Simulation summary

We ran GGA-PBEsol on Mn2Fe3Rh2Ni3 [P4/mmm] and found that its near-Fermi-level density of states (DOS, window half-width ≈ 0.2 eV) is 1.088 states/eV per atom, its near-E_F spin polarization is 13.30 % and its maximum atom-resolved spin moment is 2.676 Bohr magnetons. When NiPd3 [Cmmm] is calculated with WC, the near-Fermi-level density of states (DOS, window half-width ≈ 0.2 eV) is 1.705 states/eV per atom, the mean carrier speed at the Fermi energy is 2.548 10⁵ m/s, the near-E_F spin polarization is -54.02 % and the maximum atom-resolved spin moment is 0.898 Bohr magnetons. We ran v2-sregTM on Mn5Ir4 [#139] (12 GPa) (remark: not the ground state) and found that its near-Fermi-level density of states (DOS, window half-width ≈ 0.2 eV) is 1.062 states/eV per atom, its near-E_F spin polarization is -0.15 % and its maximum atom-resolved spin moment is 2.101 Bohr magnetons. We ran r²SCAN on LaPtGa2 [#65] and found that its near-Fermi-level density of states (DOS, window half-width ≈ 0.2 eV) is 0.488 states/eV per atom. We ran r²SCAN on Rh4AgCu [#38] and found that its near-Fermi-level density of states (DOS, window half-width ≈ 0.2 eV) is 1.587 states/eV per atom, its G_H is 64.83 GPa, its VRH Young's modulus is 176.7 GPa, its ν_VRH is 0.362, its longitudinal wave speed c_L in a polycrystal is 5.109 km/s and its polycrystalline shear wave velocity is 2.373 km/s. We ran r²SCAN on Sc5Bi4Se [#87] and found that its near-Fermi-level density of states (DOS, window half-width ≈ 0.2 eV) is 0.312 states/eV per atom. When PdAu5In2 [Pmm2] is calculated with r²SCAN, the near-Fermi-level density of states (DOS, window half-width ≈ 0.2 eV) is 0.300 states/eV per atom. We ran GGA-PBEsol on CdNbPt2 [P4/mmm] (on the lattice of MgNbPt2) and found that its near-Fermi-level density of states (DOS, window half-width ≈ 0.2 eV) is 0.424 states/eV per atom. We ran GGA-PBEsol on Fe2CrCSn [#123] ((001)-plane biaxial strain: +2%, cell clamped out of plane) and found that its near-Fermi-level density of states (DOS, window half-width ≈ 0.2 eV) is 0.772 states/eV per atom, its near-E_F spin polarization is -28.06 %, its maximum atom-resolved spin moment is 1.461 Bohr magnetons, its orbital magnetic moment μ_L of the most magnetic species is 0.026 Bohr magnetons, its strain energy is 9.492 meV atom⁻¹ and its mean in-plane stress σ_∥ (positive = tensile) is 7.619 GPa. We ran SG4 on HfNi2Si2 [#139] (under uniaxial strain of -0.5% in the [110] direction) and found that its near-Fermi-level density of states (DOS, window half-width ≈ 0.2 eV) is 0.533 states/eV per atom, its strain energy is 0.234 meV atom⁻¹ and its axial stress under uniaxial loading (tensile positive) is -1.120 GPa. When MnFeSe2F2 [#6] is calculated with r2SCAN-L, the near-Fermi-level density of states (DOS, window half-width ≈ 0.2 eV) is 0.737 states/eV per atom, the near-E_F spin polarization is -8.97 % and the maximum atom-resolved spin moment is 3.912 Bohr magnetons. We ran r2SCAN-L on HfAgF6 [#225] and found that its near-Fermi-level density of states (DOS, window half-width ≈ 0.2 eV) is 0.729 states/eV per atom.